First-principles data

Ge1 Ir1 Ti1 [Pnma] was studied in a learned potential, quasi-harmonic to first order, on a structure that the potential relaxed and DFT didn't, where its coefficient of linear thermal expansion parallel to c at 300 K (machine learning force field) equals 12.2 10⁻⁶/K.

Within a learned potential, quasi-harmonic to first order, on a structure that the potential relaxed and DFT didn't, calcite-type AlBO₃ [R3̄c] is found to have a coefficient of linear thermal expansion parallel to c at 300 K (machine learning force field) of 8.9 10⁻⁶/K.